Computed values

Ge7Si (space group P-43m)
functional: the study of doping limits (r2SCAN, against HSE06's band edges)
n-type doping limit below the conduction band minimum: -0.45 eV

thallium protactinium oxide TlPa$_3$O$_8$ (space group P6$_3$/mmc, No. 194)
functional: r2SCAN+rVV10
bulk modulus B$_0$: 119 GPa

Ti2TaC3 (space group Immm)
functional: r2SCAN meta-GGA
theoretical bandgap energy: 0.0 eV

Ca5Ga6V4O24 (space group I4122), (101) surface
functional: r2SCAN meta-GGA
remark: may be polar
surface energy σ: 1.4 J m-2

TaNiPd2 (space group I4/mmm), (112) surface, no spin
functional: r2SCAN meta-GGA
surface energy σ: 2.1 J m-2

CsCl-type TlCl
functional: r2SCAN+rVV10
ρ$_{calc}$: 7.30 g/cm3
energy above the convex hull of competing phases: -215 meV/atom
E$_{coh}$: 3.05 eV/atom
lab value: density = 7 g/cm³ (cubic, 293 K), cohesive energy = 508 kJ/mol (heats of formation)

CsAgHg$_2$Si$_2$Te$_6$ (space group P$\bar{1}$, No. 2)
functional: DFT (PBEsol)
bulk modulus B$_0$: 10 GPa

MnAl7Nb8O31F (space group Pm)
functional: r2SCAN0
remark: the magnetic order is undecided
magnetic moment: 0.1 μB per atom

mercury titanium bromide Hg$_3$Ti$_5$Br$_{10}$ (space group Cm, No. 8), start: r²SCAN
functional: G₀W₀@r2SCAN
minimum direct G0W0 band gap (r2SCAN starting point): 1.04 eV
G₀W₀/r²SCAN gap difference E$_g$(direct) − E$_g$(fundamental): 0.03 eV

lead tantalum oxide Pb$_2$Ta$_2$O$_7$ (space group P2/c, No. 13), (100) facet
functional: r2SCAN meta-GGA
valence band maximum below the vacuum level: 5.2 eV

BaPtI (space group Pnma)
functional: r2SCAN+rVV10
theoretical bandgap energy: 0.0 eV

Cs3Zn3As2P (space group Cmcm)
functional: r2SCAN meta-GGA
magnetic moment: 0.0 μB per atom

Hf$_2$ZrNbWC$_5$ (space group R3m, No. 160)
functional: r2SCAN meta-GGA
ΔH$_f$: -0.8 eV/atom

wurtzite BP
functional: r2SCAN meta-GGA
ρ$_{calc}$: 2.98 g/cm3
energy above the convex hull of competing phases: 14 meV/atom
E$_{coh}$: 5.25 eV/atom
lab value: BP (F-43m): cohesive energy = 984 kJ/mol, or 5.1 eV per atom (heats of formation); BP (sphalerite, F-43m): density = 2.89 g/cm³ (300 K, pycnometry)

B2 FeCo (space group Pm-3m), (210) surface
functional: r2SCAN+rVV10
surface energy σ: 3.2 J m-2

Ag$_3$In$_2$(PO$_4$)$_3$ (space group Ia$\bar{3}$d, No. 230)
functional: HSE06 hybrid DFT
theoretical direct gap E$_g$^dir: 3.60 eV
bandgap calculated with spin–orbit coupling (SOC): 3.53 eV
ρ$_{calc}$: 5.78 g/cm3
energy above the convex hull of competing phases: 40 meV/atom

Zr2Ge2SbTe (space group P4mm)
functional: r2SCAN meta-GGA
ρ$_{calc}$: 7.43 g/cm3
energy above the convex hull of competing phases: 21 meV/atom
E$_{coh}$: 4.74 eV/atom
N(E$_F$): 0.28 per eV per atom

rubidium indium oxide RbInO$_2$ (space group R$\bar{3}$m, No. 166)
functional: r2SCAN+rVV10
mean atomic volume: 15 Å³ per atom

CsIr4Ga2Al2 (space group P4/nmm), (001) surface
functional: r2SCAN+rVV10
electron work function: 2.0 eV

Ce3ZrO8 (space group Pm-3m)
functional: r2SCAN meta-GGA
ρ$_{calc}$: 6.93 g/cm3
energy above the convex hull of competing phases: 48 meV/atom
E$_{coh}$: 7.04 eV/atom

CsNaC$_8$Bi$_4$Se$_2$ (space group C2/m, No. 12)
functional: r2SCAN+rVV10
magnetic moment: 0.0 μB per atom

Gd$_4$TiO$_4$Se$_4$ (space group C2/m, No. 12)
functional: r2SCAN meta-GGA
rigidity modulus: 42 GPa
modulus of elasticity: 108 GPa

Lu$_2$Hf$_3$ZrC$_3$N$_3$ (space group Pmma, No. 51)
functional: r2SCAN meta-GGA
mean atomic volume: 13 Å³ per atom

Sc4Zr2Nb4SnC8 (space group P2/m)
functional: r2SCAN meta-GGA
theoretical bandgap energy: 0.0 eV